First-principles data

## orthorhombic Os3ZrSc2Si3 (Amm2, orthorhombic)
r2SCAN meta-GGA results
E_form: -0.89 eV atom⁻¹

## rhombohedral Pt7Pd2La3 (R-3m, rhombohedral)
r2SCAN meta-GGA results
reflectivity (450 nm): 53 %
reflectivity (550 nm): 58 %
reflectivity (633 nm): 60 %
reflectivity (650 nm): 60 %